DFT results

With HSE06, we obtain for Au2Pb (Fd-3m) (r2SCAN structure) a product ρλ of resistivity and mean free path (constant mean free path) of 28.3 ×10⁻¹⁶ Ω m².
With r2SCAN, we obtain for I (elemental iodine) (Immm) (r2SCAN-relaxed structure, a < b < c) (remark: without dispersion, so weakly bound layers or chains may lie too far apart; the lattice has imaginary phonons at 295 K in one or more functionals) a product ρλ of resistivity and mean free path (constant mean free path, along a) of 7.65 ×10⁻¹⁶ Ω m², a product ρλ of resistivity and mean free path (constant mean free path, along b) of 20.2 ×10⁻¹⁶ Ω m², a product ρλ of resistivity and mean free path (constant mean free path, along c) of 2760 ×10⁻¹⁶ Ω m² and a product ρλ of resistivity and mean free path (constant mean free path, from the conductivity's mean over directions) of 16.6 ×10⁻¹⁶ Ω m².